Calculated properties

When K2TaNbO6 in C2, monoclinic is calculated with r²SCAN, the mean distance from the K site to its 4 nearest neighbours is 2.612 Å.